First-principles data

When LaBrCl2 (space group Pm) (+1.5% uniaxial strain along [100]) is calculated with PBEsol, the strain-induced change in total energy is 0.622 meV per atom and the longitudinal stress in uniaxial tension (+) or compression (−) is 0.485 GPa.
When Al7PAs6 (space group Imm2) (+1% biaxial strain in the (001) plane) is calculated with GFN1-xTB (tight binding), the strain-induced change in total energy is 1.033 meV per atom and the mean biaxial stress (tension positive) is 0.756 GPa.
We ran MACE-MPA-0 (machine-learned potential) on ordered PtSi₀.₂₅Ge₀.₇₅ (space group Pm) (biaxially strained by +1% in the (010) plane, cell otherwise fixed) and found that its strain-induced change in total energy is 3.452 meV per atom and its mean biaxial stress (tension positive) is 3.243 GPa.
When Sb4Se3Te3 (space group P-1) (+2% biaxial strain in the (001) plane, other dimensions held) is calculated with r2SCAN+D3(BJ), the strain-induced change in total energy is 7.057 meV per atom and the mean biaxial stress (tension positive) is 1.858 GPa.
When alpha-PbO2-type tin dioxide (space group Pbcn) ((010) in-plane biaxial strain of -2%) is calculated with PBEsol, the strain-induced change in total energy is 9.527 meV per atom and the mean biaxial stress (tension positive) is -6.108 GPa.
When ordered Sn₀.₂Si₀.₃Ge₀.₅ (space group C2) (uniaxial [100] strain of -3%, laterally clamped) is calculated with GFN1-xTB (tight binding), the strain-induced change in total energy is 8.380 meV per atom and the longitudinal stress in uniaxial tension (+) or compression (−) is -3.658 GPa.
We ran PBE on Li2PbMgP2O8 (space group P-3) (-0.8% uniaxial strain along [11-20]) and found that its strain-induced change in total energy is 0.296 meV per atom and its longitudinal stress in uniaxial tension (+) or compression (−) is -1.004 GPa.
We ran LDA on ZrGeO4 (space group Cmmm) (+1% uniaxial strain along [100]) and found that its strain-induced change in total energy is 1.146 meV per atom and its longitudinal stress in uniaxial tension (+) or compression (−) is 3.391 GPa.